Computed values

Compound, Case, Functional, Remark, Absolute IR intensity A per cell (E-field perpendicular to the surface) [km/mol]
(101)-oriented alpha-cristobalite SiO2 with 4.9 Q3 Si-OH surface sites per nm², "band of the bend of OH bonded to Si (the highest in wavenumber of 3 such; one mode per cell) at the reacting site after the step Hf-O-H* + ZnEt2 → Hf-O-ZnEt* + C2H6 (earlier: HfCl4 binds at O-H and loses Cl as HCl, then H2O replaces the grafted group's Cl with OH, releasing HCl (three times)), computational cell 1.6 nm² in area", rev-vdW-DF2, not checked against measurements; the product may have lower forms, 54